Simulation summary

Pt3Ga5 (P63/mmc)
functional: r²SCAN
mass per unit volume: 11.51 g cm⁻³
E_hull (compound itself excluded from the hull): 203 meV atom⁻¹
E_coh: 4.35 eV/atom
density of states at the Fermi energy: 0.39 per eV per atom

K2Co2O5 (Cmcm)
functional: r²SCAN
cell volume per atom: 18.9 Å³ per atom

TlHgSr2 (Fm-3m, #225)
functional: r²SCAN+rVV10
mass per unit volume: 7.61 g cm⁻³
E_hull (compound itself excluded from the hull): 0 meV atom⁻¹
E_coh: 2.31 eV/atom
density of states at the Fermi energy: 0.69 per eV per atom

Li5BO4 (Pmmn, #59)
functional: derived from r²SCAN and from AFQMC on cohesion (with the RPA's size correction)
cohesive energy density (CED) by auxiliary-field QMC: 0.607 eV/Å³